DFT results

HSE06 on r²SCAN geometries gives a Zn atom (bonded to 4 O at 1.90 to 2.09 Å) in amorphous In-Ga-Zn-O (In:Ga:Zn = 1:1:2) (defect-free, quenched sample 3) (remark: such values missed their lab check; a learned potential made the glass) a ⁶⁷Zn C_Q of 28.2 MHz.
LAK on r²SCAN geometries gives a Zn atom (bonded to 4 O; 2.40 Å from the defect) at interstitial H (charge +1; as a hydroxyl; nearest metals Zn at 2.4 Å, In at 2.6 Å, Zn at 2.6 Å, Zn at 2.8 Å and In at 2.9 Å) in low-density amorphous InGaZnO4 (5.24 g/cm³) (remark: such values missed their lab check; a learned potential made the glass) a ⁶⁷Zn C_Q of -28.1 MHz.